With phonons alone in r²SCAN, at 300 K, we obtain for Al2 Li3 (R3̄m) a 300 K mean free path of conduction electrons of 16.6 nm.